Calculated properties

Ba2LaTaO6 in C2/m, -3% biaxial strain in the (001) plane, other dimensions held by DFT-PBEsol (remark: without LO-TO splitting) => top optical phonon 818 cm⁻¹